compound & symmetry & method & mean distance from Nb to its 8 nearest neighbours [Å] & mean distance from Ta to its 8 nearest neighbours [Å] \\
\hline
TaNb5W6 & Cm & PBE & 2.814 & 2.822 \\